DFT results

Formula	Symmetry	Functional	Result
Na3TaSeS3	R3c	r²SCAN+rVV10	ρ 3.76 g/cm^3; E_compound − E_competing phases 15 meV per atom; cohesion energy 4.24 eV per atom
ZnSc8Hf6N15	R3m, no. 160	r2SCAN	ρ 8.20 g/cm^3; E_compound − E_competing phases 25 meV per atom; cohesion energy 6.80 eV per atom; N(EF) 0.16 per eV per atom
zircon-type NdCrO4	-	r²SCAN+U	ρ 5.02 g/cm^3; E_compound − E_competing phases -3 meV per atom
MgSn4Te5	I4/m, no. 87	r²SCAN+rVV10	ρ 6.14 g/cm^3; E_compound − E_competing phases 24 meV per atom; cohesion energy 3.23 eV per atom